Computed values

PBEsol predicts that CuCd₄As₃ (space group P-6m2) (at 0.5 GPa) has a lattice constant a of 4.709 Å, a lattice constant c of 8.745 Å, a density of 7.299 g/cm³, a mean distance to the nearest neighbour of 2.723 Å, a shortest distance from As to its first shell of neighbours of 2.572 Å and a longest distance from As to its first shell of neighbours of 3.086 Å. r²SCAN predicts that In₆Ga₂Te₇S (space group Amm2) (-2% uniaxial strain along [100]) has a lattice constant a of 6.782 Å, a lattice constant b of 12.09 Å, a lattice constant c of 12.12 Å, a density of 5.864 g/cm³, a mean distance to the nearest neighbour of 2.816 Å and a shortest distance from S to its first shell of neighbours of 2.492 Å. r²SCAN gives TiWO₅ (space group Pmn2₁) (-2.4% biaxial strain in the (001) plane) a lattice constant a of 3.701 Å, a lattice constant b of 3.780 Å, a lattice constant c of 12.85 Å, a density of 5.760 g/cm³, a mean distance to the nearest neighbour of 1.809 Å and a shortest distance from O to its first shell of neighbours of 1.727 Å. PBEsol predicts that WMoGeSi3 (space group Cm) (+1.5% uniaxial strain along [100]) has a lattice constant a of 8.673 Å, a lattice constant b of 3.214 Å, a lattice constant c of 6.456 Å, a density of 8.725 g/cm³, a mean distance to the nearest neighbour of 2.603 Å and a shortest distance from Ge to its first shell of neighbours of 2.642 Å.